PET-MAD-S 1.6 (machine-learned potential) predicts that MgIrLi2 [F-43m] (remark: without LO-TO splitting) has a highest optical phonon frequency at Γ of 410 1/cm.
rSCAN gives Cd2Gd [Fd-3m] (remark: doubtful: it includes the strain energy of another functional's geometry) an enthalpy of formation of -0.31 eV atom⁻¹.
HSE06+D3 gives GaYN2 [P-3m1] a theoretical energy band gap of 2.30 eV.
HSEsol predicts that NbIr [P4/mmm] (+2% uniaxial strain along [001]) has a DOS within ~0.2 eV of E_F of 0.617 states/eV per atom and an avg. Fermi velocity v_F of 8.483 10⁵ m/s.